DFT results

At the r2SCAN meta-GGA level, the 102 O atoms in In-Zn-O in the amorphous phase (In:Zn at. ratio 5:1) (quenched structure 6, no defects) (remark: such values missed their lab check; a learned potential made the glass) shows an overall mean magnitude of the ¹⁷O NMR quadrupolar coupling C_Q of 2.85 MHz, a mean absolute value of C_Q (e²qQ/h) for ¹⁷O at the 28 sites bound to 3 metal centres of 4.06 MHz and a mean absolute value of C_Q (e²qQ/h) for ¹⁷O at the 74 sites bound to 4 metal centres of 2.39 MHz.
At the HSE06 on r2SCAN geometries level, the 90 O atoms in amorphous In-Ga-Zn oxide (In:Ga:Zn = 1:1:2) (defect-free, quenched sample 8) (remark: such values missed their lab check; a learned potential made the glass) shows an overall mean magnitude of the ¹⁷O NMR quadrupolar coupling C_Q of 3.64 MHz, a mean absolute value of C_Q (e²qQ/h) for ¹⁷O at the 39 sites bound to 3 metal centres of 4.80 MHz and a mean absolute value of C_Q (e²qQ/h) for ¹⁷O at the 51 sites bound to 4 metal centres of 2.76 MHz.
According to HSE06 on r2SCAN geometries, the 102 O atoms in amorphous oxide with a metal composition of In:Ga:Zn = 1:4:1 (quenched structure 4, no defects) (remark: such values missed their lab check; a learned potential made the glass) has an overall mean magnitude of the ¹⁷O NMR quadrupolar coupling C_Q of 4.60 MHz, a mean absolute value of C_Q (e²qQ/h) for ¹⁷O at the 75 sites bound to 3 metal centres of 5.21 MHz and a mean absolute value of C_Q (e²qQ/h) for ¹⁷O at the 26 sites bound to 4 metal centres of 2.92 MHz.
At the r2SCAN meta-GGA level, the 90 O atoms in amorphous oxide with a metal composition of In:Ga:Zn = 2:1:3 (quenched structure 6, no defects) (remark: such values missed their lab check; a learned potential made the glass) shows an overall mean magnitude of the ¹⁷O NMR quadrupolar coupling C_Q of 3.06 MHz, a mean absolute value of C_Q (e²qQ/h) for ¹⁷O at the 22 sites bound to 3 metal centres of 4.63 MHz, a mean absolute value of C_Q (e²qQ/h) for ¹⁷O at the 65 sites bound to 4 metal centres of 2.58 MHz and a mean absolute value of C_Q (e²qQ/h) for ¹⁷O at the 3 sites bound to 5 metal centres of 1.87 MHz.
At the HSE06 on r2SCAN geometries level, the 84 O atoms in amorphous In-Zn oxide (In:Zn = 1:2) (defect-free, quenched sample 7) (remark: such values missed their lab check; a learned potential made the glass) shows an overall mean magnitude of the ¹⁷O NMR quadrupolar coupling C_Q of 2.58 MHz, a mean absolute value of C_Q (e²qQ/h) for ¹⁷O at the 7 sites bound to 3 metal centres of 4.36 MHz, a mean absolute value of C_Q (e²qQ/h) for ¹⁷O at the 70 sites bound to 4 metal centres of 2.44 MHz and a mean absolute value of C_Q (e²qQ/h) for ¹⁷O at the 7 sites bound to 5 metal centres of 2.20 MHz.
According to r2SCAN meta-GGA, an amorphous oxide with a metal composition of In:Ga:Zn = 2:3:1 (defects: none) (remark: such values missed their lab check; a learned potential made the glass) has a mean absolute ¹⁷O quadrupolar coupling constant C_Q averaged over 8 quenched samples of 4.15 MHz, a ¹⁷O NMR quadrupolar coupling C_Q (mean absolute value, minimum over 8 melt-quench models) of 3.93 MHz, a maximum over 8 quenched structures of the average absolute quadrupolar coupling C_Q for ¹⁷O of 4.36 MHz, a 1σ spread in mean magnitude of C_Q for ¹⁷O between 8 independently quenched samples of 0.15 MHz, a mean magnitude of the ⁶⁷Zn nuclear quadrupole coupling constant C_Q, averaged over 8 quenched samples of 21.5 MHz and a lowest average absolute ⁶⁷Zn quadrupole coupling constant C_Q of 8 quenched models of 19.2 MHz.
According to r2SCAN meta-GGA, the 96 O atoms in Ga-Zn-O in the amorphous phase (Ga:Zn at. ratio 2:1) (quenched structure 7, no defects) (remark: such values missed their lab check; a learned potential made the glass) has an overall mean magnitude of the ¹⁷O NMR quadrupolar coupling C_Q of 4.89 MHz, a mean absolute value of C_Q (e²qQ/h) for ¹⁷O at the 3 sites bound to 2 metal centres of 5.25 MHz, a mean absolute value of C_Q (e²qQ/h) for ¹⁷O at the 81 sites bound to 3 metal centres of 5.12 MHz and a mean absolute value of C_Q (e²qQ/h) for ¹⁷O at the 12 sites bound to 4 metal centres of 3.21 MHz.
According to HSE06 on r2SCAN geometries, the 108 O atoms in amorphous form of Ga2O3 (quenched structure 6, no defects) (remark: such values missed their lab check; a learned potential made the glass) has an overall mean magnitude of the ¹⁷O NMR quadrupolar coupling C_Q of 5.32 MHz, a mean absolute value of C_Q (e²qQ/h) for ¹⁷O at the 4 sites bound to 2 metal centres of 5.38 MHz, a mean absolute value of C_Q (e²qQ/h) for ¹⁷O at the 97 sites bound to 3 metal centres of 5.50 MHz and a mean absolute value of C_Q (e²qQ/h) for ¹⁷O at the 7 sites bound to 4 metal centres of 2.73 MHz.
At the HSE06 on r2SCAN geometries level, the 96 O atoms in amorphous In-Ga-Zn oxide (In:Ga:Zn = 1:3:2) (defect-free, quenched sample 6) (remark: such values missed their lab check; a learned potential made the glass) shows an overall mean magnitude of the ¹⁷O NMR quadrupolar coupling C_Q of 4.30 MHz, a mean absolute value of C_Q (e²qQ/h) for ¹⁷O at the 59 sites bound to 3 metal centres of 5.10 MHz and a mean absolute value of C_Q (e²qQ/h) for ¹⁷O at the 37 sites bound to 4 metal centres of 3.03 MHz.
According to r2SCAN meta-GGA, the 99 O atoms in amorphous In-Ga-Zn oxide (In:Ga:Zn = 1:2:1) (defect-free, quenched sample 6) (remark: such values missed their lab check; a learned potential made the glass) has an overall mean magnitude of the ¹⁷O NMR quadrupolar coupling C_Q of 4.35 MHz, a mean absolute value of C_Q (e²qQ/h) for ¹⁷O at the 71 sites bound to 3 metal centres of 4.99 MHz and a mean absolute value of C_Q (e²qQ/h) for ¹⁷O at the 28 sites bound to 4 metal centres of 2.74 MHz.